Computed values

| Formula | Symmetry | Functional | Remark | Result | measured |
|---|---|---|---|---|---|
| ordered Hg₀.₅Zn₀.₅Se | I4̄2d | DFT (PBEsol) | - | Hill shear modulus 20.51 GPa; VRH-averaged elastic modulus E 55.03 GPa; second-order elastic constant C11 74.63 GPa; second-order elastic constant C12 50.13 GPa; second-order elastic constant C13 49.49 GPa; second-order elastic constant C33 72.19 GPa | - |
| K₂Mg₃SnP₄ | C222 | PET-OMat-S (machine-learned potential) | - | Hill shear modulus 8.60 GPa; VRH-averaged elastic modulus E 23.12 GPa; Voigt-Reuss-Hill Poisson ratio ν_VRH 0.343; polycrystalline P-wave velocity 3.821 km/s; speed of sound (shear waves, polycrystal) 1.867 km/s; Debye temperature derived from elastic moduli 209.5 K | - |
| W₂RuCuAl₈ | P312 | MACE-MPA-0 (machine-learned potential) | - | Hill shear modulus 53.52 GPa; VRH-averaged elastic modulus E 142.6 GPa; second-order elastic constant C11 191.1 GPa; second-order elastic constant C12 117.5 GPa; second-order elastic constant C13 99.01 GPa; second-order elastic constant C33 266.8 GPa | - |
| CsYIn₂Br₃Cl₃ | P1 | HISS | - | Hill shear modulus 2.18 GPa; VRH-averaged elastic modulus E 5.87 GPa; largest normal-mode wavenumber at the simulation cell's Brillouin-zone center 249.5 1/cm; energy relative to the composition-weighted average of CsYIn₂Cl₆ and CsYIn₂Br₆ in their R3 forms -1.466 meV atom⁻¹; Voigt-Reuss-Hill Poisson ratio ν_VRH 0.347; polycrystalline P-wave velocity 1.658 km/s | - |
| YGaO₂Se | P4mm | SevenNet-0 (machine-learned potential) | - | Hill shear modulus 35.93 GPa; VRH-averaged elastic modulus E 94.53 GPa; second-order elastic constant C11 151.4 GPa; second-order elastic constant C12 76.11 GPa; second-order elastic constant C13 45.85 GPa; second-order elastic constant C33 136.9 GPa | - |
| Rb₂CdCl₂Br₂ | I4/mmm | DFT (PBEsol) | - | Hill shear modulus 7.74 GPa; VRH-averaged elastic modulus E 20.54 GPa; second-order elastic constant C11 39.85 GPa; second-order elastic constant C12 9.30 GPa; second-order elastic constant C13 11.19 GPa | - |
| Na3PTe4 | I-43m | SevenNet-l3i5 (machine-learned potential) | - | Hill shear modulus 2.85 GPa; VRH-averaged elastic modulus E 8.09 GPa; second-order elastic constant C11 24.02 GPa; second-order elastic constant C12 13.43 GPa; second-order elastic constant C44 1.83 GPa; Voigt-Reuss-Hill Poisson ratio ν_VRH 0.420 | - |
| RhCu4Al5 | P4/m | PET-OMAD-S (machine-learned potential) | doubtful: it relaxed to a cell whose proportions differ from the given one's by over 8% | Hill shear modulus 39.98 GPa; VRH-averaged elastic modulus E 108.9 GPa; second-order elastic constant C11 212.4 GPa; second-order elastic constant C12 68.24 GPa; second-order elastic constant C13 125.2 GPa; second-order elastic constant C33 131.5 GPa | - |
| Zr4Ag3AuZn4 | Imm2 | SevenNet-0 (machine-learned potential) | - | Hill shear modulus 24.13 GPa; VRH-averaged elastic modulus E 67.40 GPa; largest normal-mode wavenumber at the simulation cell's Brillouin-zone center 188.8 1/cm; energy relative to the composition-weighted average of ZrAgZn and ZrAuZn in their P6̄m2 forms -12.93 meV atom⁻¹; Voigt-Reuss-Hill Poisson ratio ν_VRH 0.396; polycrystalline P-wave velocity 4.048 km/s | - |
| ordered RhAsSe₀.₂₅S₀.₇₅ | Cm | MACE-MPA-0+D3(BJ) (machine-learned potential) | - | Hill shear modulus 78.93 GPa; VRH-averaged elastic modulus E 205.2 GPa; largest normal-mode wavenumber at the simulation cell's Brillouin-zone center 325.2 1/cm; energy relative to the composition-weighted average of RhAsS and RhAsSe in their Pmn21 forms 6.762 meV atom⁻¹; Voigt-Reuss-Hill Poisson ratio ν_VRH 0.300; polycrystalline P-wave velocity 6.213 km/s | - |
| HfSe₂IBr | C2 | MACE-MPA-0+D3(BJ) (machine-learned potential) | - | Hill shear modulus 15.76 GPa; VRH-averaged elastic modulus E 39.17 GPa; largest normal-mode wavenumber at the simulation cell's Brillouin-zone center 287.4 1/cm; energy relative to the composition-weighted average of HfSe₂I₂ and HfSe₂Br₂ in their C2/m forms 9.936 meV atom⁻¹; Voigt-Reuss-Hill Poisson ratio ν_VRH 0.243 | - |
| Na₅CuSbAs | R3m | PET-MAD-S 1.6 (machine-learned potential) | - | Hill shear modulus 9.71 GPa; VRH-averaged elastic modulus E 25.76 GPa; second-order elastic constant C11 45.36 GPa; second-order elastic constant C12 21.92 GPa; second-order elastic constant C13 5.96 GPa; second-order elastic constant C33 63.50 GPa | - |
| As₂SO₆ | C2/c | DFT (PBEsol) | - | Hill shear modulus 7.47 GPa; VRH-averaged elastic modulus E 19.49 GPa; Voigt-Reuss-Hill Poisson ratio ν_VRH 0.305; polycrystalline P-wave velocity 2.645 km/s; speed of sound (shear waves, polycrystal) 1.401 km/s | - |
| TiAlN₂ | P4/mmm | PET-OMAD-S (machine-learned potential) | - | Hill shear modulus 180.2 GPa; VRH-averaged elastic modulus E 427.7 GPa; largest normal-mode wavenumber at the simulation cell's Brillouin-zone center 626.1 1/cm; energy relative to the composition-weighted average of AlN and TiN in their Fm3̄m forms 160.2 meV atom⁻¹; Voigt-Reuss-Hill Poisson ratio ν_VRH 0.187; polycrystalline P-wave velocity 9.921 km/s | Ti0.5Al0.5N (alloy): Young's modulus 450 GPa (film, sputtered coating, approximate value, residual stress -1.5 GPa) |
| ZrMg₂Ga | I4/mmm | PET-OMAD-S (machine-learned potential) | - | Hill shear modulus 17.54 GPa; VRH-averaged elastic modulus E 47.89 GPa; second-order elastic constant C11 89.52 GPa; second-order elastic constant C12 88.90 GPa; second-order elastic constant C13 26.63 GPa; second-order elastic constant C33 86.25 GPa | - |
| TaNbSn | I4mm | PET-OMat-S (machine-learned potential) | - | Hill shear modulus 76.91 GPa; VRH-averaged elastic modulus E 197.6 GPa; second-order elastic constant C11 222.4 GPa; second-order elastic constant C12 129.7 GPa; second-order elastic constant C13 103.2 GPa; second-order elastic constant C33 260.6 GPa | - |
| Al₂B₂N₂SbAs | Cm | PET-OMat-S (machine-learned potential) | - | Hill shear modulus 77.43 GPa; VRH-averaged elastic modulus E 190.6 GPa; Voigt-Reuss-Hill Poisson ratio ν_VRH 0.231; polycrystalline P-wave velocity 6.984 km/s; speed of sound (shear waves, polycrystal) 4.132 km/s; Debye temperature derived from elastic moduli 568.9 K | - |
| Sr2K2NiO2S2 | I4/mmm | MACE-MPA-0 (machine-learned potential) | - | Hill shear modulus 12.65 GPa; VRH-averaged elastic modulus E 33.34 GPa; second-order elastic constant C11 58.32 GPa; second-order elastic constant C12 35.85 GPa; second-order elastic constant C13 7.29 GPa; second-order elastic constant C33 60.21 GPa | - |
| Mg₂SnSe₄ | I4̄2m | PET-OMat-S (machine-learned potential) | - | Hill shear modulus 11.02 GPa; VRH-averaged elastic modulus E 28.48 GPa; second-order elastic constant C11 31.31 GPa; second-order elastic constant C12 13.34 GPa; second-order elastic constant C13 21.74 GPa; second-order elastic constant C33 33.38 GPa | - |
| CaSb₂SnO₆ | R3 | DFT (PBEsol) | - | Hill shear modulus 25.95 GPa; VRH-averaged elastic modulus E 63.12 GPa; second-order elastic constant C11 114.3 GPa; second-order elastic constant C12 58.34 GPa; second-order elastic constant C13 4.13 GPa | - |
| SrPdCuGe₂ | I4̄m2 | PET-OMAD-S (machine-learned potential) | - | Hill shear modulus 36.41 GPa; VRH-averaged elastic modulus E 94.86 GPa; second-order elastic constant C11 140.2 GPa; second-order elastic constant C12 32.08 GPa; second-order elastic constant C13 62.69 GPa; second-order elastic constant C33 127.2 GPa | - |
| CsNbOBrCl₃ | P1 | DFT (PBEsol) | - | Hill shear modulus 6.44 GPa; VRH-averaged elastic modulus E 15.38 GPa; Voigt-Reuss-Hill Poisson ratio ν_VRH 0.195; polycrystalline P-wave velocity 2.185 km/s; speed of sound (shear waves, polycrystal) 1.346 km/s | - |
| AsSeBr | P6₃mc | PET-OMat-S+D3(BJ) (machine-learned potential) | - | Hill shear modulus 13.18 GPa; VRH-averaged elastic modulus E 33.10 GPa; second-order elastic constant C11 66.76 GPa; second-order elastic constant C12 22.60 GPa; second-order elastic constant C13 8.23 GPa; second-order elastic constant C33 23.51 GPa | - |
| RbNa₂Ce₃S₆ | C2/m | PET-OMat-S (machine-learned potential) | - | Hill shear modulus 20.99 GPa; VRH-averaged elastic modulus E 52.67 GPa; largest normal-mode wavenumber at the simulation cell's Brillouin-zone center 244.7 1/cm; energy relative to the composition-weighted average of RbCeS₂ and NaCeS₂ in their R3̄m forms 29.62 meV atom⁻¹; Voigt-Reuss-Hill Poisson ratio ν_VRH 0.255; polycrystalline P-wave velocity 4.104 km/s | - |